Computed values

Zn<sub>2</sub>BeO<sub>3</sub> in Imm2 was studied in DD-r2SCANH with spin-orbit coupling, where its excess of the least direct gap over the band gap by DD-r2SCANH equals 0.00 eV.
Al6Ge5 in R-3c was studied in DD-r2SCANH with spin-orbit coupling, where its excess of the least direct gap over the band gap by DD-r2SCANH equals 0.31 eV.
Within DD-r2SCANH, BeAl<sub>2</sub>SiN<sub>4</sub> in Pc is found to have an excess of the least direct gap over the band gap by DD-r2SCANH of 0.09 eV.
ordered Mg<sub>0.75</sub>Cd<sub>0.25</sub>Te in P-43m was studied in DD-r2SCANH with spin-orbit coupling, where its excess of the least direct gap over the band gap by DD-r2SCANH equals 0.00 eV.
Within DD-r2SCANH with spin-orbit coupling, CaMoN<sub>3</sub> in C2/m is found to have an excess of the least direct gap over the band gap by DD-r2SCANH of 0.00 eV.
clinopyroxene ZnSiO3 in C2/c was studied in DD-r2SCANH with spin-orbit coupling, where its excess of the least direct gap over the band gap by DD-r2SCANH equals 0.15 eV.
Within DD-r2SCANH with spin-orbit coupling, Cd4Te3Se in P-43m is found to have an excess of the least direct gap over the band gap by DD-r2SCANH of 0.00 eV.
Within DD-r2SCANH, zinc blende MgO is found to have an excess of the least direct gap over the band gap by DD-r2SCANH of 0.00 eV.
Within DD-r2SCANH with spin-orbit coupling, Ag<sub>2</sub>BeSiSe<sub>4</sub> in I-4 is found to have an excess of the least direct gap over the band gap by DD-r2SCANH of 0.01 eV.
Bi2TiO5 in Cmc21 was studied in DD-r2SCANH with spin-orbit coupling, where its excess of the least direct gap over the band gap by DD-r2SCANH equals 0.07 eV.
argutite (GeO<sub>2</sub>) was studied in DD-r2SCANH with spin-orbit coupling, where its excess of the least direct gap over the band gap by DD-r2SCANH equals 0.00 eV.
Sc<sub>2</sub>O<sub>2</sub>Se in P-3m1 was studied in DD-r2SCANH with spin-orbit coupling, where its excess of the least direct gap over the band gap by DD-r2SCANH equals 0.90 eV.
tetragonal β-Bi<sub>2</sub>O<sub>3</sub> was studied in DD-r2SCANH with spin-orbit coupling, where its excess of the least direct gap over the band gap by DD-r2SCANH equals 0.00 eV.
alpha-Zn<sub>3</sub>V<sub>2</sub>O<sub>8</sub> was studied in DD-r2SCANH with spin-orbit coupling, where its excess of the least direct gap over the band gap by DD-r2SCANH equals 0.07 eV.
Within DD-r2SCANH with spin-orbit coupling, LuAlO3 in Pnma is found to have an excess of the least direct gap over the band gap by DD-r2SCANH of 0.00 eV.
Sr<sub>3</sub>LaNb<sub>3</sub>O<sub>12</sub> in R3 was studied in DD-r2SCANH with spin-orbit coupling, where its excess of the least direct gap over the band gap by DD-r2SCANH equals 0.15 eV.